Calculated properties

Task: estimate the r²SCAN result for δ-tungsten mononitride (+6.75% [0001]/[1-100] shear strain).
Answer: avg. NN distance r_NN 2.125 angstrom, shortest W nearest-neighbour distance 2.125 angstrom and d_max from W to its first coordination shell 2.278 angstrom

Task: estimate the r²SCAN result for ZrNi2Ge (space group P63/mmc) ((0001) plane strained biaxially by +0.8%).
Answer: lattice parameter along the a axis 4.061 angstrom, c lattice constant 8.056 angstrom, density 8.116 g/cm^3, avg. NN distance r_NN 2.506 angstrom, shortest Ni nearest-neighbour distance 2.442 angstrom and d_max from Ni to its first coordination shell 2.713 angstrom

Task: estimate the PET-OMat-S (machine-learned potential) result for SrPd2AsP3 (space group Imm2).
Answer: volume 20.7 Å³ per atom

Task: estimate the r²SCAN result for PtSiGe (space group P42/mmc).
Answer: density 9.597 g/cm^3 and avg. NN distance r_NN 2.552 angstrom